{"formula": "BaGa2O4", "sg": "P63", "case": "(11-21) surface", "xc": "r2SCAN", "surface energy [J/m^2]": 1.27}
{"formula": "tetragonal Cu₂GaBSe₄", "sg": "I4̄", "case": "(101)-oriented surface", "xc": "r²SCAN+rVV10", "surface energy [J/m^2]": 0.56}
{"formula": "hexagonal LaAg₂Zn₃", "sg": "P6/mmm", "case": "(202̄1)-oriented surface", "xc": "r2SCAN", "surface energy [J/m^2]": 1.09}
{"formula": "orthorhombic Li₆Au", "sg": "Cmcm", "case": "(111)-oriented surface", "xc": "r2SCAN", "surface energy [J/m^2]": 0.54}
{"formula": "orthorhombic Sr₃GeBr₂", "sg": "Immm", "case": "(001)-oriented surface", "xc": "r2SCAN", "surface energy [J/m^2]": 0.21}
{"formula": "rhombohedral CdBe₃S₄", "sg": "R3m", "case": "(112̄0)-oriented surface", "xc": "r2SCAN", "surface energy [J/m^2]": 0.32}
{"formula": "triclinic LiNb₂O₅", "sg": "P1", "case": "(001)-oriented surface", "xc": "r2SCAN", "surface energy [J/m^2]": 1.03}
{"formula": "RbAgHfSe3", "sg": "Cmcm", "case": "(131) surface", "xc": "r²SCAN+rVV10", "surface energy [J/m^2]": 0.48}
{"formula": "rhombohedral HgGe₂Sb₂", "sg": "R3̄m", "case": "(101̄4)-oriented surface", "xc": "r²SCAN+rVV10", "surface energy [J/m^2]": 0.55}
{"formula": "anti-CdI2-type Ag₂F", "case": "(101̄0)-oriented surface", "xc": "r2SCAN", "surface energy [J/m^2]": 0.74}
{"formula": "orthorhombic BaZnGeSe₄", "sg": "Ama2", "case": "(320)-oriented surface", "xc": "r2SCAN", "remark": "may be polar", "surface energy [J/m^2]": 0.41}
{"formula": "triclinic Bi₁₄MoO₂₄", "sg": "P1", "case": "(112)-oriented surface", "xc": "r2SCAN", "surface energy [J/m^2]": 0.25}
{"formula": "TmMgGa", "sg": "P-62m", "case": "(20-21) surface", "xc": "r2SCAN", "surface energy [J/m^2]": 1.30}
{"formula": "orthorhombic LaIrCu", "sg": "Pnma", "case": "(001)-oriented surface", "xc": "r2SCAN", "surface energy [J/m^2]": 1.19}
{"formula": "triclinic MnFe₄Ga", "sg": "P1̄", "case": "(021)-oriented surface", "xc": "r2SCAN", "surface energy [J/m^2]": 2.04}
{"formula": "CaIr2O6", "sg": "P-31m", "case": "(0001) surface", "xc": "r2SCAN", "remark": "may be polar", "surface energy [J/m^2]": 0.93}
{"formula": "monoclinic Cu₃TeS₂", "sg": "C2/m", "case": "(111)-oriented surface", "xc": "r2SCAN", "remark": "perhaps lowered by a distortion", "surface energy [J/m^2]": 0.25}
{"formula": "orthorhombic KLi₂BO₃", "sg": "Pnma", "case": "(111)-oriented surface", "xc": "r²SCAN+rVV10", "surface energy [J/m^2]": 0.68}
{"formula": "triclinic V₂SiO₅", "sg": "P1̄", "case": "(010)-oriented surface", "xc": "r2SCAN", "surface energy [J/m^2]": 1.12}
{"formula": "monoclinic ordered Ba₀.₄Sr₀.₄Ca₀.₂TiO₃", "sg": "Pm", "case": "(201̄)-oriented surface", "xc": "r2SCAN", "surface energy [J/m^2]": 1.19}
{"formula": "HfHg6", "sg": "P4/mmm", "case": "(102) surface", "xc": "r2SCAN", "remark": "perhaps lowered by a distortion", "surface energy [J/m^2]": 0.42}
{"formula": "monoclinic WAs₂", "sg": "C2/m", "case": "(201̄)-oriented surface", "xc": "r2SCAN", "surface energy [J/m^2]": 0.57}
{"formula": "cubic In", "sg": "Fm3̄m", "case": "(110)-oriented surface", "measured": "In (I4/mmm): mean surface energy 0.674 J/m² (high temperature, near melting point)", "xc": "r²SCAN+rVV10", "surface energy [J/m^2]": 0.56}
{"formula": "Bi8Te3", "sg": "R-3m", "case": "(01-15) surface", "xc": "r2SCAN", "surface energy [J/m^2]": 0.36}